Formula  Case  Functional  Remark  Result
Bi interstitial in a-Ta<sub>50</sub>C<sub>25</sub>N<sub>25</sub>  geometry-optimized from the largest cavities, site average  RPBE on r²SCAN geometries  the same calculation in r2SCAN missed its lab check; a learned potential made the glass; other atoms move most in some hops; single hops understate the barrier to diffusion  barrier of the easiest single hop 3.33 eV
Ge interstitial in a-Ti<sub>35</sub>Al<sub>15</sub>N<sub>50</sub>  geometry-optimized from the largest cavities, site average  RPBE on r²SCAN geometries  the same calculation in r2SCAN missed its lab check; a learned potential made the glass; single hops understate the barrier to diffusion  barrier of the easiest single hop 1.65 eV; solution energy at the easiest hop's saddle (against bulk Ge) 3.14 eV
an extra Ti atom in amorphous Ni55W45  relaxed from the largest voids, mean over sites  RPBE on r²SCAN geometries  the same calculation in r2SCAN missed its lab check; a learned potential made the glass; single hops understate the barrier to diffusion  barrier of the easiest single hop 2.48 eV
Ta interstitial in a-W<sub>64</sub>B<sub>20</sub>N<sub>16</sub>  geometry-optimized from the largest cavities, site average  PBEsol on r²SCAN geometries  the same calculation in r2SCAN missed its lab check; a learned potential made the glass; other atoms move most in some hops; single hops understate the barrier to diffusion  barrier of the easiest single hop 2.31 eV; solution energy at the easiest hop's saddle (against bulk Ta) 2.59 eV
Si interstitial in a-Ni<sub>50</sub>Ta<sub>50</sub>  geometry-optimized from the largest cavities, site average  DFT-r2SCAN  this method missed its lab check; a learned potential made the glass; other atoms move most in some hops; single hops understate the barrier to diffusion  barrier of the easiest single hop 1.13 eV
Ga interstitial in a-MoN  geometry-optimized from the largest cavities, site average  DFT-r2SCAN  this method missed its lab check; a learned potential made the glass; single hops understate the barrier to diffusion  barrier of the easiest single hop 1.75 eV; solution energy at the easiest hop's saddle (against bulk Ga) 2.20 eV
La interstitial in a-W<sub>4</sub>N  geometry-optimized from the largest cavities, site average  DFT-r2SCAN  this method missed its lab check; a learned potential made the glass; other atoms move most in some hops; single hops understate the barrier to diffusion  barrier of the easiest single hop 2.92 eV; solution energy at the easiest hop's saddle (against bulk La) 5.70 eV
Ge interstitial in a-MoN  geometry-optimized from the largest cavities, site average  RPBE on r²SCAN geometries  the same calculation in r2SCAN missed its lab check; a learned potential made the glass; single hops understate the barrier to diffusion  barrier of the easiest single hop 1.37 eV